Calculated properties

At the r²SCAN level, MgF2 [P42/mnm] (rutile-type structure, in shear on (001) along [010], other stresses relaxed) shows a shortest Mg–F bond length at peak stress among bonds present in the unstrained crystal of 1.94 Å and a longest Mg-F distance at maximum stress among pairs that are neighbours in the undeformed lattice of 2.11 Å.